First-principles data

Tm4PdTl (F-43m), (311) surface
functional: r²SCAN
surface energy γ: 1.25 J/m²

BaPd2O4 (#88), (110) surface plane
functional: r²SCAN
surface energy γ: 1.06 J/m²